DFT results

[PBEsol] trigonal Ba2Au [P-3m1, no. 164]: lowest optical phonon at the zone centre (negative if imaginary) = 61.80 cm⁻¹
[r2SCAN] V3Fe [Pm-3n]: density of states within about 0.2 eV of the Fermi level = 0.760 states/eV per atom
[r2SCAN] orthorhombic TaNbBi2O10 [Amm2, no. 38] (remark: doubtful): hole mass (harmonic mean over directions) = 4.024 m_e
[r2SCAN] SrLi2Te2 [I4/mmm]: volume = 26.9 Å³/atom